Ca1 Cu10 Sr1 (P6/mmm, #191), neutral Ca-on-Cu antisite defect (Ca(Cu)) (site 1 of 3), 36-atom cell, from the pure elements / DFT (PBE) / E_form: 1.53 eV
Cd1 In1 O4 Sc1 (R3m, #160), neutral Sc self-interstitial (Sc(i)), 28-atom cell, from the pure elements / DFT (PBEsol) (remark: doubtful: it includes the strain energy of another functional's geometry) / E_form: -2.26 eV
Ta6In5 (P63/mmc), neutral In vacancy (next to 9 Ta), 44-atom cell, Ta-rich / DFT (PBE) / E_form: 3.66 eV
Hf1 O4 Zr1 (P-4m2, #115), neutral vacancy on the Zr sublattice (V(Zr)), 24-atom cell, from the pure elements / DFT (LDA) (remark: doubtful: it includes the strain energy of another functional's geometry) / E_form: 17.45 eV
cubic BaF2, neutral interstitial Li atom (Li(i)), 24-atom cell, Ba-rich / SevenNet-l3i5+D3(BJ) (machine-learned potential) (remark: doubtful) / E_form: 0.70 eV
Ge1 N4 Si1 Sn1 (Cc, #9), neutral interstitial Li atom (Li(i)), 28-atom cell, from the pure elements / DFT (r2SCAN) (remark: doubtful: it includes the strain energy of another functional's geometry) / E_form: 2.07 eV
rock-salt InP (Fm-3m), neutral In-on-P antisite, 32-atom cell, In-rich / PET-MAD-S 1.6 (machine-learned potential) / E_form: 0.60 eV
Hf2Zr2C3 (R3m), neutral C vacancy (site 3 of 3), 28-atom cell, from the pure elements / DFT (PBEsol) / E_form: 1.83 eV
N4 Ti1 Zr3 (Pmmm, #47), neutral interstitial H atom (H(i)), 32-atom cell, from the pure elements / PET-OMAD-S (machine-learned potential) / E_form: 1.28 eV
As2 Nb1 (I4/mmm, #139), neutral As-on-Nb antisite defect (As(Nb)), 27-atom cell, Nb-rich / DFT (r2SCAN) (remark: doubtful: it includes the strain energy of another functional's geometry) / E_form: 4.55 eV
InGaSeTe (P3m1), neutral Se vacancy (next to 3 Ga), 32-atom cell, from the pure elements / PBE+D3 (remark: doubtful: it includes the strain energy of another functional's geometry) / E_form: 2.75 eV
Pt1 Si1 Ti1 (F-43m, #216), neutral interstitial Li atom (Li(i)), 24-atom cell, from the pure elements / WC (remark: doubtful: it includes the strain energy of another functional's geometry) / E_form: 0.14 eV